silicon, Y in an interstitial position (Yᵢ), charge +2, spin 1/2, about C3v symmetry, nucleus: Si with 4 Si at 2.33 to 2.54 Å and 1 Y at 2.87 Å, 2.87 Å from the atom with the most spin, mean of 3 alike | HSE06 (remark: the isotropic part lacks core polarization) | ²⁹Si A-tensor principal component of least magnitude: 1.33 MHz | median-magnitude eigenvalue of A(²⁹Si): 1.80 MHz | ²⁹Si A-tensor eigenvalue of greatest magnitude: -24.0 MHz